Simulation summary

compound  space group  method  density of states within about 0.4 eV of the Fermi level [states/eV per atom]
Si3CGe2  P3m1  PBEsol  0.142
Hf1 N3 Ti1 Zr1  C2, No. 5  PBE  0.393